Computed values

The reaction Ru(tmm)(CO)3 → Ru(tmm)(CO)2* + CO* (Ru(tmm)(CO)3 = tricarbonyl(trimethylenemethane)ruthenium) at a full inhibitor layer of 3-hexyne (bound by hexyne → C6H9* + ½ H2; 3.4 per nm²) on bare W(110) (1.48 nm² cell) was studied in rev-vdW-DF2//r2SCAN+rVV10 (remark: not checked against measurements), where its reaction energy (from the separated reactants to the adsorbed products) equals 0.11 eV.
freestanding 1T-SnS2 monolayer with one Sn adatom was studied in HSE06 hybrid DFT (remark: depends on the cell's size; such values missed their lab check), where its transition level above valence band (+1/0) equals 1.74 eV, its transition level below conduction band (+1/0) equals 0.78 eV and its transition level relative to the vacuum level (+1/0) equals -5.70 eV.
Within LAK on r2SCAN geometries, an In atom (bonded to 6 O; 2.54 Å from the defect) at interstitial H (charge +1; as a hydroxyl; nearest metals Ga at 2.5 Å, In at 2.5 Å, In at 2.6 Å, Ga at 2.7 Å and In at 2.8 Å) in amorphous In-Ga-Zn oxide (In:Ga:Zn = 4:2:3) (remark: such values missed their lab check, which had only other elements; a learned potential made the glass) is found to have a quadrupole coupling C_Q of ¹¹⁵In of -128 MHz.
cyclo-CH2CH2CH2CH2CH2 adsorbed on the Al/Ni-terminated NiAl(110) surface was studied in rev-vdW-DF2, where its longest C-C bond length within the adsorbate equals 1.55 Å.
Within HSE06-D3(BJ) on r2SCAN+rVV10 geometries, one Kr atom on free-standing graphene with a ten-atom hole (two fused rings) whose 8 rim atoms each carry one H (remark: r2SCAN+rVV10 missed its lab check on the few such cases measured) is found to have an adsorption energy (in its physisorption well, negative if bound) of -0.157 eV.
Within r2SCAN+rVV10, HfO2 (Pca2₁) ((111)-oriented film under -1% epitaxial (biaxial) strain, coherent switching in which polar and spacer layers interchange) (remark: another path to the same state is lower) is found to have a volume per cation site (at the transition state) of 34.32 Å³ and a calculated band gap (at the transition state) of 5.3 eV.
Within transition-state theory on r2SCAN-D4//PBE0-D3(BJ), the gas-phase reaction AlH3(NMe3) + H2O → AlH2(OH)(NMe3) + H2 (remark: not checked against measurements; the barrier from the reactants' complex may be much higher) is found to have a log10 of the rate per molecule in s⁻¹ under 100 Pa of the co-reactant (200 °C) of 1.3, a log10 of the rate per molecule in s⁻¹ under 100 Pa of the co-reactant (300 °C) of 1.6 and a log10 of the rate per molecule in s⁻¹ under 100 Pa of the co-reactant (400 °C) of 1.8.
Within HSE06 ΔSCF on r2SCAN+rVV10 geometries, a C atom (in C3H6O; bonded to 3 H and C; 0.3 Å above the adsorbate-free surface's top heavy atom) of reacted acetone (inserted into a surface Si-O bond) on dehydrated a-SiO2 (strained, exposed Si sites, 1.4 free OH nm⁻²) (areal coverage of 0.69 per square nanometer) (remark: its lab check passed, but had no case like this; one small patch, and a learned potential made the glass; the surface is metastable, as it has a lower form; other products may be lower) is found to have a core-level C 1s binding energy (from the vacuum level of the adsorbate-free surface, calibrated to one measured line) of 290.19 eV.